MgCd2S3 (P-3m1), +1.5% isotropic strain within the (0001) plane by GGA-PBEsol (remark: without LO-TO splitting) -> top optical phonon 305 cm⁻¹
In4AsBi3 (P-43m), in the Ga4AsBi3 lattice by OFR2 -> density of states within about 0.2 eV of the Fermi level 0.018 states/eV per atom
L1₁-ordered PtCu by DFT-LDA -> density of states within about 0.2 eV of the Fermi level 0.412 states/eV per atom, mean Fermi velocity 7.575 10⁵ m/s
GeSnS3Te (P3m1), -1% biaxial strain in the (0001) plane by r2SCAN+D3(BJ) -> density of states within about 0.2 eV of the Fermi level 0.294 states/eV per atom, energy relative to the unstrained cell 2.052 meV/atom, mean in-plane stress, positive in tension -1.449 GPa